First-principles data

Q: What does r2SCAN give for a Ga atom (bonded to 4 O at 1.80 to 1.90 Å) in amorphous In-Ga mixed oxide with a molar In-to-Ga ratio of 1:5 (pristine structure from quench run 8) (remark: such values missed their lab check; a learned potential made the glass)?
A: The ⁷¹Ga quadrupole coupling constant (C_Q) is 18.6 MHz and the η (EFG) is 0.37.

Q: What does HSE06 on r2SCAN geometries give for a Ga atom (bonded to 4 O; 3.08 Å from the defect) at an O vacancy holding two H (charge 0; as two H on metals; the missing O was bonded to 2 In and 2 Ga; nearest metals Ga at 2.2 Å, In at 2.3 Å, In at 2.4 Å, Ga at 2.5 Å and In at 3.4 Å) in non-crystalline In–Ga–Zn oxide with [In]:[Ga]:[Zn] = 2:3:1 (remark: such values missed their lab check; a learned potential made the glass)?
A: The ⁷¹Ga quadrupole coupling constant (C_Q) is 13.4 MHz.

Task: estimate the LAK on r2SCAN geometries result for a Ga atom (bonded to 6 O; to 5 O without the defect; 2.45 Å from the defect) at interstitial H (charge +1; as a hydroxyl; nearest metals Zn at 2.3 Å, Ga at 2.5 Å, Zn at 2.5 Å, In at 2.7 Å and Ga at 2.9 Å) in non-crystalline In–Ga–Zn oxide with [In]:[Ga]:[Zn] = 2:1:2 (remark: such values missed their lab check; a learned potential made the glass).
Answer: ⁷¹Ga quadrupole coupling constant (C_Q) -12.2 MHz

Q: What does HSE06 on r2SCAN geometries give for a Ga atom (bonded to 4 O; 3.30 Å from the defect) at an O vacancy holding two H (charge +2; as one H on metal and a hydroxyl; the missing O was bonded to 2 Ga and 1 Zn; nearest metals Ga at 1.8 Å, Ga at 2.1 Å, Zn at 2.5 Å, Ga at 2.9 Å and Ga at 3.1 Å) in amorphous Ga-Zn mixed oxide with a molar Ga-to-Zn ratio of 5:1 (remark: such values missed their lab check; a learned potential made the glass; the sign means little, as η is near 1)?
A: The ⁷¹Ga quadrupole coupling constant (C_Q) is 20.5 MHz.

Q: What does r2SCAN give for a Ga atom (bonded to 4 O; 3.68 Å from the defect) at interstitial H (charge -1; as H on metal; nearest metals Ga at 1.5 Å, Ga at 2.2 Å, Ga at 2.7 Å, Ga at 2.8 Å and Ga at 2.9 Å) in a-Ga2O3 (remark: such values missed their lab check; a learned potential made the glass; usually not the lowest form at this charge)?
A: The ⁷¹Ga quadrupole coupling constant (C_Q) is -17.8 MHz and the η (EFG) is 0.65.

Q: What does LAK on r2SCAN geometries give for a Ga atom (bonded to 4 O; 3.36 Å from the defect) at an O vacancy (charge +2; the missing O was bonded to 3 Ga; nearest metals Ga at 2.7 Å, Ga at 2.7 Å, Ga at 3.3 Å, Zn at 3.3 Å and Ga at 3.3 Å) in amorphous Ga-Zn mixed oxide with a molar Ga-to-Zn ratio of 2:1 (remark: such values missed their lab check; a learned potential made the glass)?
A: The ⁷¹Ga quadrupole coupling constant (C_Q) is -27.7 MHz.

Q: What does HSE06 on r2SCAN geometries give for a Ga atom (bonded to 5 O; 3.93 Å from the defect) at an O vacancy (charge 0; the missing O was bonded to 4 In; nearest metals In at 1.8 Å, In at 2.1 Å, In at 2.3 Å, In at 2.7 Å and Ga at 3.7 Å) in amorphous In-Ga mixed oxide with a molar In-to-Ga ratio of 2:1 (remark: such values missed their lab check; a learned potential made the glass; the sign means little, as η is near 1)?
A: The ⁷¹Ga quadrupole coupling constant (C_Q) is 12.5 MHz.

Task: estimate the r2SCAN result for a Ga atom (bonded to 4 O; 3.99 Å from the defect) at an O vacancy (charge +2; the missing O was bonded to 3 In and 1 Zn; nearest metals Zn at 2.1 Å, In at 2.2 Å, In at 2.4 Å, In at 2.6 Å and In at 3.5 Å) in non-crystalline In–Ga–Zn oxide with [In]:[Ga]:[Zn] = 2:1:3 (remark: such values missed their lab check; a learned potential made the glass; includes a lasting rearrangement of the glass).
Answer: ⁷¹Ga quadrupole coupling constant (C_Q) 27.4 MHz and η (EFG) 0.80

Q: What does r2SCAN give for a Ga atom (bonded to 4 O at 1.81 to 1.91 Å) in non-crystalline In–Ga–Zn oxide with [In]:[Ga]:[Zn] = 1:2:1 (pristine structure from quench run 6) (remark: such values missed their lab check; a learned potential made the glass)?
A: The ⁷¹Ga quadrupole coupling constant (C_Q) is 18.3 MHz and the η (EFG) is 0.35.

Task: estimate the r2SCAN result for a Ga atom (bonded to 4 O; 3.82 Å from the defect) at an O vacancy holding one H (charge -1; as H on metal; the missing O was bonded to 1 Ga and 2 Zn; nearest metals Zn at 1.5 Å, Zn at 2.1 Å, Ga at 2.7 Å, Ga at 2.9 Å and Ga at 3.4 Å) in amorphous Ga-Zn mixed oxide with a molar Ga-to-Zn ratio of 1:1 (remark: such values missed their lab check; a learned potential made the glass; metals trap two of the electrons).
Answer: ⁷¹Ga quadrupole coupling constant (C_Q) 14.4 MHz and η (EFG) 0.41

Task: estimate the HSE06 on r2SCAN geometries result for a Ga atom (bonded to 4 O at 1.82 to 1.89 Å) in amorphous In-Ga mixed oxide with a molar In-to-Ga ratio of 3:1 (pristine structure from quench run 8) (remark: such values missed their lab check; a learned potential made the glass).
Answer: ⁷¹Ga quadrupole coupling constant (C_Q) -21.9 MHz

Task: estimate the LAK on r2SCAN geometries result for a Ga atom (bonded to 5 O; 2.86 Å from the defect) at an O vacancy holding one H (charge +1; as H on metal; the missing O was bonded to 3 Ga; nearest metals Ga at 1.9 Å, Ga at 1.9 Å, Ga at 2.6 Å, In at 3.2 Å and Ga at 3.3 Å) in amorphous In-Ga mixed oxide with a molar In-to-Ga ratio of 1:2 (remark: such values missed their lab check; a learned potential made the glass).
Answer: ⁷¹Ga quadrupole coupling constant (C_Q) 16.1 MHz

Task: estimate the HSE06 on r2SCAN geometries result for a Ga atom (bonded to 5 O; to 4 O without the defect; 3.93 Å from the defect) at interstitial H (charge +1; as a hydroxyl; nearest metals Zn at 2.3 Å, Zn at 2.4 Å, Zn at 2.4 Å, Ga at 2.6 Å and Zn at 3.1 Å) in amorphous Ga-Zn mixed oxide with a molar Ga-to-Zn ratio of 1:5 (remark: such values missed their lab check; a learned potential made the glass; includes a lasting rearrangement of the glass).
Answer: ⁷¹Ga quadrupole coupling constant (C_Q) -22.2 MHz

Q: What does LAK on r2SCAN geometries give for a Ga atom (bonded to 4 O; 2.84 Å from the defect) at an O vacancy holding one H (charge -1; as H on metal; the missing O was bonded to 1 In, 1 Ga and 1 Zn; nearest metals Ga at 1.5 Å, Zn at 1.7 Å, In at 2.3 Å, Zn at 3.0 Å and Zn at 3.3 Å) in low-density a-InGaZnO4 model with ρ = 5.24 g·cm⁻³ (remark: such values missed their lab check; a learned potential made the glass; it may ionize in a larger cell; metals trap two of the electrons, and in HSE06 such forms are almost never as stable as charge +1; the sign means little, as η is near 1)?
A: The ⁷¹Ga quadrupole coupling constant (C_Q) is 18.6 MHz.

Q: What does HSE06 on r2SCAN geometries give for a Ga atom (bonded to 4 O at 1.82 to 1.88 Å) (the lower in coupling of 2 such) in non-crystalline In–Ga–Zn oxide with [In]:[Ga]:[Zn] = 1:4:1 (pristine structure from quench run 5) (remark: such values missed their lab check; a learned potential made the glass)?
A: The ⁷¹Ga quadrupole coupling constant (C_Q) is -8.9 MHz.

Q: What does LAK on r2SCAN geometries give for a Ga atom (neighbours O at 1.83, 1.86 and 1.96 Å; H at 1.56 Å; nearest metal Ga at 2.90 Å; 1.56 Å from the defect) at an O vacancy holding two H (charge +2; as one H on metal and a hydroxyl; the missing O was bonded to 2 Ga and 2 Zn; nearest metals Zn at 1.5 Å, Ga at 1.9 Å, Zn at 2.2 Å, Ga at 2.3 Å and Ga at 3.3 Å) in amorphous In-Ga-Zn oxide (In:Ga:Zn = 1:3:2) (remark: such values missed their lab check; a learned potential made the glass)?
A: The ⁷¹Ga quadrupole coupling constant (C_Q) is 26.9 MHz and the η (EFG) is 0.40.

Task: estimate the HSE06 on r2SCAN geometries result for a Ga atom (bonded to 4 O at 1.85 to 1.88 Å) in amorphous Ga-Zn mixed oxide with a molar Ga-to-Zn ratio of 1:2 (pristine structure from quench run 7) (remark: such values missed their lab check; a learned potential made the glass).
Answer: ⁷¹Ga quadrupole coupling constant (C_Q) 11.6 MHz

Task: estimate the HSE06 on r2SCAN geometries result for a Ga atom (bonded to 4 O; 3.26 Å from the defect) at an O vacancy with one H 2.8 Å away (charge -1; as H on metal; the missing O was bonded to 3 In; the metals nearest to the vacant site are In at 1.9 Å, In at 2.0 Å, In at 2.5 Å, In at 3.1 Å and In at 3.2 Å) in amorphous In-Ga-Zn oxide (In:Ga:Zn = 4:2:3) (remark: such values missed their lab check; a learned potential made the glass; metals trap two of the electrons, and in HSE06 such forms are almost never as stable as charge +1).
Answer: ⁷¹Ga quadrupole coupling constant (C_Q) 9.4 MHz